Computed values

Sr3In2As4 (C2/m) / PET-OMat-S (machine-learned potential) / shear modulus (VRH average) 15.21 GPa / isotropic Young's modulus in the Voigt–Reuss–Hill (VRH) scheme 39.62 GPa / VRH Poisson's ratio 0.303 / longitudinal sound speed in the polycrystalline material 3.385 km/s / speed of sound (shear waves, polycrystal) 1.801 km/s / Debye temperature from elastic constants 190.4 K